Task: estimate the scalar-relativistic CCSD(T) result for the isolated neutral B–Ca diatomic system (zero of energy at infinitely separated atoms, lowest electronic state obtained) (remark: not checked against measurements).
Answer: interaction potential at an internuclear distance of 0.8 Å 70.08 eV, interaction potential at an internuclear distance of 0.9 Å 43.26 eV, interaction potential at an internuclear distance of 1 Å 27.36 eV, interaction potential at an internuclear distance of 1.1 Å 18.02 eV, interaction potential at an internuclear distance of 1.2 Å 12.46 eV and interaction potential at an internuclear distance of 1.3 Å 9.020 eV

Task: estimate the r2SCAN result for La2MgNi2 in P4/mbm, #127 (cell and coordinates from the r²SCAN meta-GGA).
Answer: ρ₀λ product along a (constant mean free path approximation) 19.7 ×10⁻¹⁶ Ω m², resistivity–mean free path product for transport along c, constant-λ approximation 14.0 ×10⁻¹⁶ Ω m² and constant-mean-free-path ρλ (harmonic mean over the three principal axes) 17.4 ×10⁻¹⁶ Ω m²

Task: estimate the r2SCAN+rVV10 result for Si-doped wurtzite Al0.67Sc0.33N with Si on 12.5% of cation sites and charge-compensating vacancies on 4.17% of cation sites (zero stress, one Al24Sc16Si6N48 SQS supercell, coherent switching path through the planar layered-hexagonal structure) (remark: this method missed its lab check; real films switch at far lower fields).
Answer: intrinsic Ec from the steepest slope of the path (forward) 17.0 MV/cm and intrinsic switching field from the maximum slope of the energy path, backward 16.9 MV/cm

Task: estimate the HSE06 result for one H atom captured in an O vacancy in a-InGaZnO_x (In:Ga:Zn = 1:4:1) (mean over 3 sites with 1 In + 1 Ga + 1 Zn around the site) (remark: a learned potential made the glass; not checked against measurements; leaves out levels buried in the valence band; some of its traps are shallow in r2SCAN, and may ionise in a larger cell).
Answer: occupied defect-state KS energy minus CBM energy, charge -1 -0.86 eV

Q: What does transition-state theory on r2SCAN+rVV10 give for the reaction OH* + imidazole → N2C3H3* + H2O on a-SiO2 (4.1 OH/nm²) (1.45 nm² slab cell, gas phase at 10 Pa) (remark: this method missed its lab check on sticking probabilities; one patch of a glass that a learned potential made; the adsorbed and transition states count from slightly different forms of the surface; the reference surface relaxed to a lower form; the slab has a lower form)?
A: The Arrhenius activation energy of the surface reaction starting from the adsorbed state at 250 °C is 1.99 eV, the base-10 logarithm of the Arrhenius A factor for reaction from the adsorbed precursor state in s⁻¹ at 250 °C is 11.4 and the log10 of the forward rate constant from the adsorbed state (s⁻¹) at 250 °C is -7.8.

Q: What does HSE06 (partly with r2SCAN force constants) + T-matrix and Boltzmann transport give for Ta on Si's site in beta-Si3N4 in P63/m (charge +1, no free-carrier scattering, 1e20 defects/cm³, averaged over directions) (remark: the same calculation in r2SCAN missed its lab check on dopants that give free carriers; the defect's scattering is probably a little low; this method makes the pure crystal's conductivity far too high)?
A: The phonon thermal conductivity at 300 K with mean free paths limited to 20 nm by boundary scattering is 17.4 W/mK, the phonon thermal conductivity at 300 K with mean free paths limited to 100 nm by boundary scattering is 30.1 W/mK and the phonon thermal conductivity at 300 K with mean free paths limited to 1000 nm by boundary scattering is 41.5 W/mK.

Task: estimate the r2SCAN result for Gd-doped wurtzite GaN with Gd on 16.7% of cation sites (zero stress, one Ga40Gd8N48 SQS supercell, coherent switching path through the planar layered-hexagonal structure).
Answer: Ps along c (ΔP/2) 120.2 μC cm⁻²

Task: estimate the r2SCAN+rVV10 result for a freestanding (100)-oriented nonpolar Pbcn Hf0.5Zr0.5O2 thin film with a thickness of 6 cation layers (Miller indices referred to a 4.9 × 5.7 × 5.2 Å cell, alternating Hf and Zr planes, under -3% biaxial strain, clean surfaces) (remark: this method missed its lab check; the film left that phase as it relaxed, and what it became depends on the search).
Answer: Δd_1,2/d_bulk (cation layers counted from the surface, average of both surfaces) -12.1 %, Δd_2,3/d_bulk (cation layers counted from the surface, average of both surfaces) 9.9 % and Δd_3,4/d_bulk (cation layers counted from the surface, average of both surfaces) -10.4 %